Simulation summary

With DFT (r2SCAN), we obtain for an O atom (bonded to 1 In, 1 Ga and 2 Zn; 3.16 Å from the defect) at interstitial H (charge -1; as a hydroxyl; nearest metals Ga at 2.6 Å, Ga at 2.6 Å, Zn at 3.1 Å, Zn at 3.1 Å and Zn at 3.2 Å) in melt-quenched amorphous InGaZnO$_{4}$ (quench rate 3 K/ps) (remark: not checked against measurements; a learned potential made the glass; metals trap two of the electrons, and in HSE06 such forms are almost never as stable as charge +1; includes a lasting rearrangement of the glass; without the cell's charged background, about 0.2 eV higher per unit of positive charge; with the core hole its sign may differ) an initial-state O 1s core-level shift (CLS) from the mean O binding energy in the defect-free film of 0.42 eV and an initial-state O 1s core-level binding energy shift relative to the same atom in the defect-free structure of 0.40 eV.